Simulation summary

Formula & Symmetry & Case & Theory & Remark & Result \\
\hline
(0001)-oriented α-Al₂O₃ with its surface hydroxylated to 15.3 bridging OH per nm² & - & O atom (in a molecule with no bond to the surface; bonded to C; one of 2 alike) of intact adsorbed CoCp(CO)2, 0.73 nm⁻² coverage & r2SCAN+rVV10 & - & bond distance R(O–C) 1.15 angstrom; vertical position with respect to the top non-H surface atom prior to adsorption 2.8 angstrom \\
MgCp2 adsorbed on Si(111), with one Cl on each top Si atom & - & adsorbed as the whole molecule, 0.87 per square nanometre & RPBE-D3//r2SCAN+rVV10 & not checked against measurements & electronic adsorption energy ΔE_ads, exothermic negative -0.39 eV \\
indium zinc oxide (amorphous, 1 In per 1 Zn) & - & In atom (bonded to 6 O; 3.60 Å from the defect) at an O vacancy (charge 0; the missing O was bonded to 2 In and 2 Zn; nearest metals In at 1.7 Å, In at 2.0 Å, Zn at 2.1 Å, Zn at 2.5 Å and In at 3.6 Å) & r²SCAN & not checked against measurements; a learned potential made the glass; with the core hole its sign may differ & In 1s binding energy shift in the initial-state approximation, relative to the In mean in the pristine film -0.08 eV; defect-induced initial-state shift in the In 1s binding energy of the same atom -0.06 eV \\
indium gallium oxide (amorphous, 1 In per 2 Ga) & - & O atom (bonded to 1 In and 3 Ga; 2.38 Å from the defect) at an O vacancy holding two H (charge 0; as two H on metals; the missing O was bonded to 1 In and 2 Ga; nearest metals Ga at 2.0 Å, Ga at 2.2 Å, In at 2.3 Å, Ga at 2.8 Å and Ga at 3.5 Å) & r²SCAN & not checked against measurements; a learned potential made the glass; with the core hole its sign may differ & O 1s binding energy shift in the initial-state approximation, relative to the O mean in the pristine film 0.09 eV; defect-induced initial-state shift in the O 1s binding energy of the same atom 0.03 eV \\
aminated monoclinic HfO2(001), with 3.8 bridging NH2 and 3.8 bridging OH per nm² & - & F atom (in F2N; bonded to N; F-N 1.44 Å) of reacted NF3 (split into F2N (on N) and F (on Hf)), coverage 0.95 per nm² & HSE06 ΔSCF on r2SCAN+rVV10 geometries & not checked against measurements; the surface is metastable, as it has a lower form; other products may be lower; less sure, as electrons probably drifted into a level that the hole pulls down & F 1s binding energy shift relative to F bonded to N in gas-phase NF₃ -3.51 eV \\
InP(100)-(2×2), ending in P dimers with one H each & - & etch step *PH + HCl(g) → Cl (on 2 In) + *PH-H (HCl splitting its H-Cl bond), 1.39 nm² cell & HSE06-D3(BJ)//r2SCAN+rVV10 & not checked against measurements & intrinsic barrier from the adsorbed state 0.74 eV; transition-state energy relative to the separated reactants 0.30 eV; energy barrier for the back reaction 1.24 eV \\
amorphous In2O3 & - & defect-free & r²SCAN & such values missed their lab check; a learned potential made the glass & site- and sample-averaged magnitude of the quadrupolar coupling C_Q for ¹⁷O (7 quenched samples) 3.08 MHz; lower end of the range of mean ¹⁷O C_Q magnitudes across 7 quenched samples 2.92 MHz; average absolute oxygen-17 quadrupole coupling constant C_Q (largest of 7 quenched samples) 3.32 MHz; 1σ spread of the average magnitude of the ¹⁷O nuclear quadrupole coupling constant (C_Q) over 7 quenched structures 0.14 MHz \\
AlN (P63mc) with Se on 2.78% of the N sites (1.3×10²¹ cm⁻³) & - & periodic array of neutral dopants, at the undoped r2SCAN lattice, site symmetry m, no spin-orbit coupling & TASK on r2SCAN geometries & not checked against measurements & magnetic moment per dopant atom 1 μ_B; local magnetic moment of Se 0.00 μ_B; magnetic moment on the ligands of Se 0.14 μ_B \\
CHCF on Ir(100) & - & - & r2SCAN+rVV10//rev-vdW-DF2 & the same calculation in rev-vdW-DF2 missed its lab check on binding energies & ΔG of adsorption at 200 °C and a pressure of 10 Pa, harmonic adsorbate model -3.50 eV; ΔG of adsorption at 300 °C and a pressure of 10 Pa, harmonic adsorbate model -3.23 eV; ΔG of adsorption at 400 °C and a pressure of 10 Pa, harmonic adsorbate model -2.96 eV \\
cleavage of the Si-P bond of Si(OH)₃-PH₂ by water in aqueous solution, with phosphorus-doped silicon represented by this cluster & - & alt. to lowest path found, direct mechanism with no adduct intermediate, pure H₂O, 3 additional explicit H₂O & ωB97M-V/SMD//B3LYP-D4 & this method missed its lab check & activation free energy at 25 °C (largest rise from the reactants or any earlier minimum) 112.5 kJ/mol \\
Br adatoms on Al-terminated D023-ZrAl₃(110) & - & 1.47 nm² surface supercell & optB88-vdW//rev-vdW-DF2 & not checked against measurements & mean reaction energy per adsorbate for forming the adlayer from Br₂(g), at 0.7 nm⁻² -2.40 eV; mean reaction energy per adsorbate for forming the adlayer from Br₂(g), at 2.7 nm⁻² -2.31 eV; mean reaction energy per adsorbate for forming the adlayer from Br₂(g), at 4.1 nm⁻² -2.21 eV; mean reaction energy per adsorbate for forming the adlayer from Br₂(g), at 5.4 nm⁻² -2.12 eV; mean reaction energy per adsorbate for forming the adlayer from Br₂(g), at 6.8 nm⁻² -2.04 eV; mean reaction energy per adsorbate for forming the adlayer from Br₂(g), at 8.2 nm⁻² -1.92 eV \\
zincblende AsGa & F4̄3m & interstitial iron atom, total magnetic moment 4 μB for q = +2 and 3 μB for q = +1, metastable configuration at q = +1 & DD-r2SCAN + one-dimensional multiphonon theory with HSE06 coupling & from an extrapolated curve; such values missed their lab check badly, and real capture can be far faster & hole capture cross section by direct multiphonon emission at 300 K for the defect in charge state +1 4.5e-17 cm² \\
h-BN-like bulk GaN (layers kept flat) with 18.8% of the cations replaced by Mg and 6.25% of the N atoms removed for charge compensation & - & zero stress, one Ga₃₉Mg₉N₄₅ special quasirandom structure (SQS) & r2SCAN+rVV10 & - & crystal volume per cation-sublattice site 22.45 Å³; lattice constant ratio (c/a) 1.346; net spin magnetization per simulation cell (FM initial moments) 1.5 μ_B \\
reaction Al(N(CH3)2)2(CH3)* → Al(N(CH3)2)(CH3)* + N(CH3)2* on Al-terminated Al3Ti(110) precovered with 8.6 C per nm² & - & 1.4 nm² surface supercell & rev-vdW-DF2 & the layer has a lower arrangement that the search missed; the surface itself rearranges; counts from the reactant's rearranged layer; may include a further rebuilding of the surface & Al–N distance in the transition state, breaking bond 3.06 angstrom; magnitude of the imaginary vibrational wavenumber at the saddle point, slab kept rigid 92 cm⁻¹; ZPE difference between transition state and initial state -0.06 eV \\
crystalline InGaZnO₄ (R3m) at a substitutional Lu doping level of 1.4×10²¹/cm³ (Zn-site fraction 11.1%) & - & crystalline, Ga and Zn in distinct layers, ordered neutral dopants, lattice constants fixed at pristine r2SCAN values, SOC neglected & r²SCAN & not checked against measurements & Fermi level relative to the conduction band minimum in the rigid-band model of the undoped host with the same number of electrons 1.338 eV; density of states at the Fermi energy for a rigid-band model of the pristine host with equal electron density 2.1e+21 per eV per cm³ \\
a rearranged form of bare C54-TiSi2(001), after adsorbing 0.6 O per nm² & - & 1.57 nm² cell & r2SCAN+rVV10 & a rebuilt layer, which a real surface needn't reach & mean QTAIM (Bader) atomic charge in the starting surface, surface Ti subsequently bonded to 1 added O 1.18 e; mean Bader charge of surface Ti bonded to 1 added O, after modification 1.35 e; average length of intact back bonds to Si and Ti before modification, for surface Ti that bonds to 1 added O 2.649 angstrom; mean back-bond length after the modification step for surface titanium bearing 1 added O (intact bonds to silicon and titanium only) 2.697 angstrom \\
AlF₃ & - & recoiling Al atom, α-AlF₃, 6 F neighbours, 176-atom supercell at 0 K, PKA direction ≈3° from [112̄0], 38° from the closest bond direction, impact parameter 0.2 Å with the Al atom 4.8 Å ahead, single trajectory at E_PKA = 61.6 eV & HSE06 on r2SCAN geometries & not checked against measurements & maximum potential energy along the trajectory relative to the perfect crystal 41.72 eV \\
amorphous InGaZnO_x (In/Ga/Zn molar ratio 1/4/1) & - & Ga atom (bonded to 4 O; 2.46 Å from the defect) at interstitial H (charge +1; as a hydroxyl; nearest metals Zn at 2.4 Å, Ga at 2.5 Å, Ga at 2.5 Å, In at 2.7 Å and In at 2.8 Å) & r²SCAN & not checked against measurements; a learned potential made the glass; without the cell's charged background, about 0.2 eV higher per unit of positive charge; with the core hole its sign may differ & Ga 1s binding energy shift in the initial-state approximation, relative to the Ga mean in the pristine film 0.21 eV; defect-induced initial-state shift in the Ga 1s binding energy of the same atom 0.07 eV \\
O(Hf)2 dangling-bond defect near the a-HfO₂/ML-WS₂ interface & - & 1.5 Å into the amorphous HfO2 from interface 2, total charge 0, reaction: O-H → bare O + H on a nearby anion & RPBE & one path at one site in one model; not checked against measurements & forward reaction barrier 0.44 eV; barrier height for the reverse reaction 0.19 eV; reaction energy ΔEr (EFS − EIS) 0.25 eV \\
wurtzite GaN & - & phosphorus dopant on a nitrogen site complexed with a phosphorus dopant on a nitrogen site, charge +1, spin 1/2, about Cs symmetry, nucleus: Ga with 2 N at 1.87 Å and 2 P at 2.23 Å, 2.23 Å from the atom with the most spin & PBEsol on HSE06 geometries & this charge is never the stable one; the isotropic part lacks core polarization & isotropic hf interaction constant a of ⁶⁹Ga -35.0 MHz; Ga-69 dipolar hyperfine constant A_dip (A∥ = A_iso + 2A_dip) 21.8 MHz \\
4H-CSi & - & arsenic dopant on a silicon site complexed with a boron dopant on a carbon site, 4H polytype, charge +1, spin 1/2, on the quasi-cubic site of C and the quasi-cubic site of Si, about C1 symmetry, nucleus: B with 3 Si at 1.93 to 2.00 Å and 1 As at 1.94 Å, part of the defect and with the most spin & DD-PBE0 on HSE06 geometries & probably depends on the cell's size & a_iso(¹¹B) 8.71 MHz; b(¹¹B) (A∥ = a + 2b) 19.1 MHz; e²qQ/h for ¹¹B -1.48 MHz; N↑ − N↓ in the atom's Voronoi cell 0.260 electrons \\
α-cristobalite SiO2(101) with 4.9 F per nm², then modified (O replaced by 2 F: 0.6 per nm²) & - & recoil ejection of SiF2 from the surface, single trajectory, 17.87 eV kick to the whole SiF₂ group along the outward normal (2 Si-O surface bonds, Si 1.00 Å below the topmost atom), 1.63 nm² cell at 0 K, fragment taken as the kicked atoms with the ligands they carried, less any lost on the way & r2SCAN molecular dynamics & - & drag-back force on the escaping fragment at 7.52 fs 8.90 eV/Å; drag-back force on the escaping fragment at 15.42 fs 9.79 eV/Å; drag-back force on the escaping fragment at 26.15 fs 9.58 eV/Å; drag-back force on the escaping fragment at 43.38 fs 4.61 eV/Å; drag-back force on the escaping fragment at 78.43 fs -1.48 eV/Å \\
cobalt interstitial in amorphous Nb₂O₅ & - & total cell charge 0, mean over cells of the lowest-energy site & r2SCAN+rVV10 on r2SCAN geometries & not checked against measurements; a learned potential made the glass; charge or spin leaves the guest in some cells & incorporation energy with respect to bulk Co 0.70 eV; solution energy relative to a free cobalt atom -4.20 eV \\
pristine (101) facet of anatase TiO₂ & - & C atom (bonded to 2 H and 2 C; one of 2 alike) of intact adsorbed BuSH, 0.86 nm⁻² coverage & r2SCAN ΔSCF on r2SCAN+rVV10 geometries & its lab check passed, but had no case like this & EB(C 1s) (adsorbate-free surface E_vac = 0, calibrated to one experimental line) 290.21 eV \\